Calculated properties

compound; symmetry; case; functional; frequency below which heat is carried (50%) [cm-1]; frequency below which heat is carried (90%) [cm-1]
O6PtSbSr2; C2/m; at 600 kelvin; DFT-r2SCAN; 57; 230
Al2SeSi; I-42d; at 300 kelvin; DFT-r2SCAN; 63; 131